P in bcc Mo at the Σ = 3 symmetric tilt boundary, GB plane (112), rotation axis [1-10], areal solute density 1/0.73 nm⁻²; RPBE (remark: only its sign in r2SCAN was checked against measurements); Rice-Wang change in work of separation per solute atom, solute at its most stable site on either fracture surface (negative if embrittling) -2.00 eV